DFT results

At the r2SCAN+U level, CePaV2O8 (C2) shows a net magnetization of 0.25 μB/atom.
According to r²SCAN, Mn3Rh4Sn (I4/mmm) has a net magnetization of 1.71 μB/atom.
According to r²SCAN, Y2MnIr4P3 (P-4m2) has a net magnetization of 0.00 μB/atom.
At the r²SCAN level, LiBaPuO3 (P21/m) shows a net magnetization of 0.00 μB/atom.
According to r2SCAN+U, SrNpTiO6 (P-31c) has a net magnetization of 0.11 μB/atom.
According to r2SCAN+rVV10, SrEuCl4 (P4/mmm) has a net magnetization of 1.17 μB/atom.
At the r²SCAN level, K2TlPdF6 (C2/m) shows a net magnetization of 0.00 μB/atom.
According to r2SCAN+U, NiF3 (C2) has a net magnetization of 0.08 μB/atom.